When the perovskite compound BaSnO3 ((001) film at 0% biaxial strain, space group Pm-3m, pseudocubic axes a ≤ b) is calculated with PBEsol on r²SCAN+rVV10 geometries (remark: this method missed its lab check), the high-frequency dielectric constant along a is 4.95, the electronic dielectric constant ε∞ along b is 4.95 and the optical permittivity ε∞ along c is 4.95.